DD-PBE0 on r2SCAN geometries run on Ag interstitial in a-Si2N2O, charge -1, Fermi level at mid-gap, mean over cells' lowest sites (remark: not checked against measurements; a learned potential made the glass; the guest binds to a flaw of the glass in some cells) finished: E_sol (ref. free Ag atom) = 0.08 eV
r2SCAN+rVV10 on r2SCAN geometries run on Mo interstitial in a-As2Se3, charge +1, Fermi level at mid-gap, mean over cells' lowest sites (remark: not checked against measurements; a learned potential made the glass; the guest binds to a flaw of the glass in some cells) finished: solution energy with respect to elemental bulk Mo = -0.20 eV, E_sol (ref. free Mo atom) = -6.18 eV
RPBE on rescaled r2SCAN geometries run on Ru (ruthenium) [P63/mmc, #194], S in an interstitial position, most stable site, S next to 6 Ru, S taken from H2S with release of H2 (remark: not checked against measurements; the small cell strains the interstitial, raising its energy) finished: energy of solution ΔE_sol (ZPE not included) = 4.14 eV, solution energy including r2SCAN zero-point energy = 4.10 eV
DFT (r2SCAN) run on TiTaN2 [I41/amd, #141], Ge-for-Ti substitution, an ordered alloy (remark: not checked against measurements) finished: heat of solution of germanium (references: bulk Ge and bulk Ti) = 5.60 eV
RPBE on r2SCAN geometries run on TaN (tantalum nitride) [P-62m, #189], Sn-for-N substitution (remark: not checked against measurements; may not be converged with the cell's size) finished: dissolution energy of Sn with bulk Sn and N2 as reference states = 10.56 eV
PBEsol on r2SCAN geometries run on IrO2 [P42/mnm], Cr on Ir's site (remark: not checked against measurements) finished: heat of solution of chromium (references: bulk Cr and bulk Ir) = -3.22 eV
PBEsol on r2SCAN geometries run on HfC (hafnium carbide) [Fm-3m, #225], Fe-for-C substitution (remark: not checked against measurements) finished: dissolution energy of Fe with bulk Fe and diamond as reference states = 5.83 eV
RPBE on r2SCAN geometries run on Mo2C [Pbcn], interstitial Ag (remark: not checked against measurements) finished: Ag defect formation energy (reference: elemental bulk Ag) = 6.90 eV
optB86b-vdW on r2SCAN geometries run on W (tungsten) [Im-3m, #229], Cd on a lattice site (remark: not checked against measurements) finished: Cd defect formation energy (reference: elemental bulk Cd) = 2.25 eV
optB86b-vdW on r2SCAN geometries run on ZrB2 (zirconium diboride) [P6/mmm, #191], Hf-for-Zr substitution (remark: not checked against measurements; may not be converged with the cell's size) finished: heat of solution of hafnium (references: bulk Hf and bulk Zr) = 0.04 eV
DFT (r2SCAN) run on Ta (tantalum) [Im-3m, #229], Bi on a lattice site (remark: not checked against measurements) finished: Bi defect formation energy (reference: elemental bulk Bi) = 0.61 eV
r2SCAN+rVV10 on r2SCAN geometries run on Be_i in CDO (SiCOH), CH3/Si = 2/3, charge 0, mean over cells' lowest sites (remark: not checked against measurements; the glass is a bond-switching model) finished: solution energy with respect to elemental bulk Be = 0.83 eV, E_sol (ref. free Be atom) = -3.06 eV